| Formula | Space group | Case | Theory | Remark | Result | experiment |
|---|---|---|---|---|---|---|
| Ga₂Cr₃ | P4/mbm | - | MACE-MPA-0 (machine-learned potential) | not the ground state | arithmetic mean of the Voigt and Reuss shear moduli 82.52 GPa; Young's modulus (Voigt–Reuss–Hill average) 198.9 GPa; C11 182.1 GPa; C12 75.05 GPa; C13 82.38 GPa; C33 168.1 GPa | - |
| V₂Si | I4/mmm | - | r2SCAN meta-GGA | - | mass per unit volume 5.579 g/cc; average distance from each atom to its closest neighbor 2.565 Å; length of lattice vector a 3.123 Å; c lattice constant 7.933 Å; ⟨d⟩ from the Si site to its 10 NNs 2.592 Å | V2Si (phase not stated): density = 5.48 g/cm³ (288 to 298 K) |
| AuFe₄Ti₅ | P4/mmm | - | AM05 | - | electronic density of states near the Fermi level (within about 0.2 eV) 0.475 states/eV per atom | - |
| double perovskite Ba2CdWO6 | Fm-3m | - | DFT (PBEsol) | - | mass per unit volume 7.700 g/cc; average distance from each atom to its closest neighbor 2.155 Å; length of lattice vector a 8.317 Å; ⟨d⟩ from the W site to its 6 NNs 1.917 Å | - |
| In₄Mn₄Nb₃Ta₅ | I4mm | under 5 GPa | DFT (PBEsol) | - | volume per atom 16.1 A^3/atom | - |
| Zr2NbFe2 | Immm | - | r2SCAN meta-GGA | - | volume per atom 16.9 A^3/atom | - |
| PbFI | - | sheet, +1% uniaxial strain in its plane, at right angles to a shortest lattice vector | N12-SX | - | ionization energy 7.01 eV | - |
| Sc6AsN5 | P31m | +1% biaxial strain in the (0001) plane | HSE06 hybrid DFT | - | calculated energy gap 2.74 eV | - |
| Al₆Zn₂Fe | P-62m | biaxially strained by +0.5% in the (0001) plane | DFT (PBEsol) | - | electronic density of states near the Fermi level (within about 0.2 eV) 0.422 states/eV per atom; strain energy per atom 0.415 meV/atom; mean in-plane stress (negative in compression) 1.044 GPa | - |
| Ca₄SiGe₃ | Cm | - | r2SCAN+D3(BJ)+SOC | doubtful: it includes the strain energy of another functional's geometry | E_form -0.75 eV/atom | - |
| S (sulfur) | P2₁/c | -1.2% [001] uniaxial strain | HSE06+D3 | - | calculated energy gap 3.52 eV | unstrained S (native sulfur, Fddd): band gap = 2.6 eV (approximate) |
| In₅Au₈Ni | Amm2 | - | DFT (PBEsol) | - | E_form -0.10 eV/atom | - |